Computed values

- oxygen-assisted activation H$_{2}$* + O* → OH* + H* on Mo(110) precovered with 10.7 O per nm², cell cross-section 1.12 nm^2: harmonic transition-state theory on r2SCAN+rVV10//rev-vdW-DF2 (remark: the same calculation in rev-vdW-DF2 missed its lab check on clean surfaces' barriers; the layer rearranges into a lower form than its reference; the layer has a lower arrangement that the search missed; the layer rearranges into a higher form than its reference, and a lower one may exist) log10 of the backward rate constant in site⁻¹ s⁻¹ at 300 °C and unit coverages -0.5
- elementary step SiBr$_{3}$N(CH$_{3}$)$_{2}$* → SiBr$_{2}$N(CH$_{3}$)$_{2}$* + Br* over the silicon-terminated (021) facet of C49-phase TiSi$_{2}$ (axis convention a < c < b): harmonic transition-state theory on RPBE//rev-vdW-DF2 log10 of the backward rate constant in site⁻¹ s⁻¹ at 300 °C and unit coverages 0.3, log10 of the reactive sticking probability at 300 °C -15.6
- NH$_{3}$(a) + Cl(a) → NH$_{2}$(a) + HCl(a) on tetragonal MoSi$_{2}$(112) (Si-terminated): harmonic transition-state theory on RPBE//rev-vdW-DF2 log10 of the backward rate constant in site⁻¹ s⁻¹ at 300 °C and unit coverages 12.6
- Co(CO)$_{2}$(NO)(a) → Co(CO)(NO)(a) + CO(a) on the cobalt (0001) surface: harmonic transition-state theory on RPBE//rev-vdW-DF2 (remark: a ligand is bound by another atom than usual) log10 of the backward rate constant in site⁻¹ s⁻¹ at 300 °C and unit coverages 7.2